According to r2SCAN, the (001) surface of Zr4AsTe5 in C2/m has an E_surf of 0.30 J/m².
According to r2SCAN, Co2Nd5O12 in No. 12 has an atomic volume of 13.9 Å³/atom.
At the r2SCAN level, CaGd4O7 in P-1 shows a calculated density of 7.23 g/cm³, a decomposition energy (negative if stable) of 38 meV/atom and a cohesive energy of the solid of 6.77 eV per atom.
At the HSEsol level, Ag2Al2Te3Se in C2 shows an atomic volume of 28.2 Å³/atom.
At the r²SCAN+U level, ilmenite-type BiNaO3 shows a heat of formation of -1.36 eV per atom.
At the r2SCAN level, AgNa2Sb in No. 63 shows a theoretical bandgap of 0.88 eV.
According to r2SCAN, Co4MnTi3 in No. 229 has a bulk modulus of 164 GPa.
At the r²SCAN+U level, FeO12P3Ti2 in No. 167 shows an atomic volume of 12.3 Å³/atom.
According to r²SCAN, intrinsic part, bands filled at 300 K, Bi2InTe in No. 123 has a σSH (r2SCAN, spin ∥ spin current) of 117 ħ/e S/cm and a σSH (r2SCAN) of 136 ħ/e S/cm.
According to r2SCAN, Mn3Co4Ga in P4/mmm has a maximum on-site magnetic moment of 3.07 μ_B, a magnetization of 1.54 T, a magnitude of the spin polarisation of the Fermi-level density of states of 79 % and a min(E_non-FM) − EFM of 24 meV per magnetic atom.
At the r²SCAN+rVV10, harmonic level, Dy2Tb3Te6 in No. 12 shows a r2SCAN+vdW rms vibrational amplitude of Te per Cartesian direction at 298 K of 0.0963 Å.
According to r2SCAN, KSn in No. 142 has a net magnetization of 0.00 Bohr magnetons per atom.